compound  theory  remark  result
Σ77 (8-23)[11-2] symmetric tilt grain boundary in fcc Cu  r²SCAN  this method missed its lab check  grain boundary energy 0.806 J/m2; area-normalized excess volume 0.17 Å
Al (fcc) Σ=3 asymmetric tilt boundary, GB planes (441)/(225), rotation axis [1$\bar{1}$0]  RPBE  the same calculation in r2SCAN missed its lab check  grain boundary energy 0.208 J/m2
the Σ3 (774)/(558)[1-10] asymmetric tilt grain boundary in bcc Mo  GGA-PBEsol  the same calculation in r2SCAN missed its lab check  grain boundary energy 1.936 J/m2
non-symmetric 77° grain boundary on (1 0 0)_1/(3 $\bar{2}$ 6)_2 in NiSi of the MnP type  GGA-PBEsol  not checked against measurements  grain boundary energy 1.21 J/m2
asymmetric 61.9° grain boundary (1 -5 5)/(-7 -1 1) (Σ17) in bcc W  RPBE  not checked against measurements; a lower structure may exist  grain boundary energy 2.33 J/m2
the Σ13 (111) twist grain boundary in fcc Ir  GGA-PBEsol  the same calculation in r2SCAN missed its lab check  grain boundary energy 0.961 J/m2
Σ13 (111) twist grain boundary in diamond-cubic Si  GGA-PBEsol  not checked against measurements  grain boundary energy 0.511 J/m2